DFT results

MoO2(acac)2 adsorbed on Mo(110) precovered with 24.0 B per nm², 1.75 nm² cell, acac: acetylacetonate by rev-vdW-DF2 (remark: a ligand has nearly left the adsorbed molecule; the search may have missed a lower arrangement of the layer) → smallest bond length between C of the adsorbate and B of the surface 1.72 Å, smallest bond length between O of the adsorbate and B of the surface 1.38 Å, length of the longest C-C bond within the adsorbed species 1.50 Å, largest Mo-O bond length inside the adsorbate 2.27 Å, largest C-O bond length inside the adsorbate 1.29 Å
HF adsorbate on the unpassivated Ta-terminated θ-TaN(0001) surface, coverage 1.12 per nm², reacted: split into F (on Ta) and H (on Ta), 1 F-H bond opened by rev-vdW-DF2 (remark: the surface is metastable, as it has a lower form) → shortest F_ads–Ta_surf bond distance 2.19 Å
C on Sb's site in free-standing monolayer antimonene (buckled honeycomb) by rev-vdW-DF2 → thermodynamically stable charge state with the Fermi level at mid-gap 0.00 e
otherwise H-covered Si(001)-2×1, calculated in a cell of four dimers, reaction Cl* + H* → HCl(g) (recombinative desorption) at neighbouring atoms of two dimers in one row (Si-Cl and Si-H), A = 1.18 nm² per surface cell by transition-state theory on HSE06-D3(BJ)//r²SCAN+rVV10 (remark: r2SCAN+rVV10 missed its lab check on barriers; a lower path may exist; the saddle may be that of another motion) → log10 of k in 1/s for the activated step at a temperature of 400 °C -8.3, log10 of k in 1/s for the activated step at a temperature of 600 °C -3.0, log10 of k in 1/s for the activated step at a temperature of 800 °C 0.3, log10 of k in 1/s for the activated step at a temperature of 1000 °C 2.6
S on the Al site at the (101)[010] symmetric tilt grain boundary in θ-CuAl2, Γ = 1/0.92 atoms/nm² by PBEsol (remark: not checked against measurements; a lower structure of the clean boundary exists) → change in ideal work of separation per segregant atom, Rice-Wang thermodynamic model, segregant at its most favourable site on either fracture surface (negative if embrittling) -0.74 eV
dissociation of RuCl2Br into RuClBr and Cl in the gas phase by PBE0-D3(BJ)//ωB97X-D3(BJ) (remark: not checked against measurements) → bond cleavage energy at 0 K 2.53 eV
rock salt Al0.67Sc0.33N with Ca on 4.17% of the cation sites and Si on 4.17% of the cation sites, stress-free, one quasi-random Al28Sc16Si2Ca2N48 cell by LDA (remark: the same calculation in r2SCAN+rVV10 missed its lab check) → energy above the wurtzite phase 39.0 meV per formula unit
MoF6 on bare alpha-Al2O3(0001), coverage 0.73 × 10¹⁴ cm⁻², molecular state by r²SCAN+rVV10 (remark: partly dissociated, with a bond stretched by over 18%; at best metastable, as a reacted form is lower in r2SCAN+rVV10; a bond of the surface opens) → shortest Mo_ads–O_surf bond distance 1.83 Å, shortest F_ads–Al_surf bond distance 1.72 Å, largest Mo-F bond length change upon adsorption 0.450 Å